DFT results

crystal, system, method, remark, dissociation energy (T = 0 K) [eV]
the gas-phase dissociation GeHFCl⁺ → GeHF⁺ + Cl, -, ωB97M-V//ωB97X-D3(BJ), not checked against measurements, 3.75
gas-phase dissociation SnF4(py)⁻ → SnF3(py)⁻ (as loosely held pieces) + F, py: pyridine, ωB97M-V//ωB97X-D3(BJ), not checked against measurements, 2.63
Cl loss from MoFCl4⁺ to give MoFCl3⁺ in the gas phase, -, ωB97M-V//ωB97X-D3(BJ), not checked against measurements, 1.49
H⁻ + GaH2(C2H4) dissociation channel of isolated GaH3(C2H4)⁻, -, ωB97M-V//ωB97X-D3(BJ), not checked against measurements, 2.71
H loss from C2H5Br⁺ to give CH3CHBr⁺ in the gas phase, parent molecule: bromoethane, ωB97M-V//ωB97X-D3(BJ), not checked against measurements, 1.75
reaction Si(GeH3)F3⁺(g) → SiF3(g) + GeH3⁺(g), -, ωB97M-V//ωB97X-D3(BJ), not checked against measurements, 0.89
the gas-phase dissociation SnH2(C2H4)⁺ → SnH2⁺ (as loosely held pieces) + C2H4, -, ωB97M-V//ωB97X-D3(BJ), not checked against measurements, 0.55
gas-phase dissociation AsHMe2⁺ → AsHMe + CH3⁺, -, ωB97M-V//ωB97X-D3(BJ), not checked against measurements, 4.05
gas-phase dissociation Mo(O)MeCl⁺ → MoOCl⁺ + CH3, -, ωB97M-V//ωB97X-D3(BJ), not checked against measurements, 2.60
dissociation of rearranged FeOBr2⁺ into FeOBr⁺ and Br in the gas phase, -, ωB97M-V//ωB97X-D3(BJ), not checked against measurements, 2.44
the gas-phase dissociation ZnEt(SH)⁻ → Zn(SH) + C2H5⁻, -, ωB97M-V//ωB97X-D3(BJ), not checked against measurements, 3.19
gas-phase dissociation Ti(NEtMe)2⁺ (rearranged) → Ti(NEtMe)⁺ (rearranged) + NEtMe, -, ωB97M-V//ωB97X-D3(BJ), not checked against measurements, 3.82
the gas-phase dissociation C5F12⁻ (much stretched) → n-C4F9⁻ + CF3, parent molecule: perfluoropentane, ωB97M-V//ωB97X-D3(BJ), not checked against measurements, 1.95
gas-phase dissociation GeH2(OMe)2⁻ → GeH(OMe)2 + H⁻, -, ωB97M-V//ωB97X-D3(BJ), not checked against measurements; the ion is at best metastable, 2.31
dissociation of gaseous TiCl2(OH)2⁻ into TiCl2(OH)⁻ and OH, -, ωB97M-V//ωB97X-D3(BJ), "not checked against measurements; unsure, as CCSD(T) disagrees; a structure keeps a stray imaginary mode", 4.77
the gas-phase dissociation Mo(O)MeCl⁺ → Mo(O)Me⁺ + Cl, -, ωB97M-V//ωB97X-D3(BJ), not checked against measurements, 3.71
reaction Fe(CO)2(NO)⁺(g) → Fe(CO)(NO)(g) + CO⁺(g), -, ωB97M-V//ωB97X-D3(BJ), not checked against measurements; spin-contaminated, 8.22
the gas-phase dissociation MoCl(CO)3⁺ → Mo(CO)3⁺ + Cl, -, ωB97M-V//ωB97X-D3(BJ), not checked against measurements, 3.35
dissociation of gaseous RhBr(CO)2⁻ into RhBr(CO)⁻ and CO, -, ωB97M-V//ωB97X-D3(BJ), not checked against measurements, 1.10
dissociation of gaseous Os(OH)4⁻ into Os(OH)3⁻ and OH, -, ωB97M-V//ωB97X-D3(BJ), not checked against measurements; a ground state's spin is unsure, 4.46
Cl loss from La(SiH3)Cl2⁺ to give La(SiH3)Cl⁺ in the gas phase, -, ωB97M-V//ωB97X-D3(BJ), not checked against measurements, 3.39
the gas-phase dissociation SbMe2(SMe)⁻ → SbMe(SMe) + CH3⁻, -, ωB97M-V//ωB97X-D3(BJ), not checked against measurements, 2.39
gas-phase dissociation GaMe2(NiPr2)⁻ → GaMe2⁻ + NiPr2, -, ωB97M-V//ωB97X-D3(BJ), not checked against measurements; the ion is at best metastable, 2.13
the gas-phase dissociation CF3CHFCHF2⁻ (much stretched) → CHF2CHF + CF3⁻, "parent molecule: 1,1,1,2,3,3-hexafluoropropane", ωB97M-V//ωB97X-D3(BJ), not checked against measurements, 2.30